CoMoRuAu [F-43m], at 2 GPa / PBE / V/N 14.7 A^3/atom
cubic BaSrTi2O6 (barium strontium titanium oxide) [Fm-3m], +1.5% biaxial strain in the (001) plane / MACE-MPA-0+D3(BJ) (machine-learned potential) / V/N 12.7 A^3/atom
monoclinic MnGeS2 [C2/m], -1% biaxial strain in the (001) plane / MACE-MPA-0 (machine-learned potential) / V/N 18.8 A^3/atom
HfSnSe4 [R-3m], at 6 GPa / r²SCAN / V/N 21.4 A^3/atom
tetragonal In5GaP6 (indium gallium phosphide) [P-4m2], +1% uniaxial strain along [001] / PBEsol / V/N 24.5 A^3/atom
trigonal In4Al2As3Sb3 [P3m1], +0.8% uniaxial strain along [11-20] / PBEsol / V/N 29.7 A^3/atom
CuAu-I ordered InGaAs2 [P-4m2] / PBE / V/N 26.6 A^3/atom
hexagonal CsMgBr3 (cesium magnesium bromide) [P6_3/mmc] / PET-OMAD-S (machine-learned potential) / V/N 31.9 A^3/atom